| Formula | Space group | Case | Functional | Remark | Result |
|---|---|---|---|---|---|
| molybdenite (molybdenum disulphide) | P63/mmc | Nb on the Mo site complexed with Cl on the S site, 2H polytype, at the measured lattice, charge 0, atom: Cl with 2 Mo at 2.47 Å, 1 Nb at 2.50 Å and 5 S at 3.17 to 3.19 Å, part of the defect | r2SCAN ΔSCF | such values missed their lab check, which had only other elements | Cl 2p binding energy minus that of chlorine substituting for sulfur in charge state +1 -0.50 eV; initial-state Cl 2p binding-energy shift with respect to the Cl_S defect with charge +1 -0.58 eV; final-state contribution to the Cl 2p core-level shift relative to Cl on the S site in charge state +1 0.08 eV |
| alpha-aluminum oxide | R-3c | La on the Al site complexed with Cl on the O site, charge +1, atom: Cl with 3 Al at 2.14 to 2.24 Å, 1 La at 2.66 Å and 7 O at 2.68 to 2.76 Å, part of the defect | PBEsol ΔSCF on r2SCAN geometries | such values missed their lab check, which had only other elements | Cl 2p binding energy minus that of chlorine substituting for oxygen in charge state +1 -0.38 eV |
| 4H-silicon carbide | - | Cl on the C site complexed with As on the Si site, 4H polytype, charge +2, on the Si site with 4 C at 1.89 to 1.90 Å and the C site with 4 Si at 1.89 Å, atom: Cl with 3 Si at 2.23 to 2.28 Å and 1 As at 2.76 Å, part of the defect | PBEsol ΔSCF on r2SCAN geometries | such values missed their lab check, which had only other elements | Cl 2p binding energy minus that of chlorine substituting for carbon in charge state +3 -0.84 eV |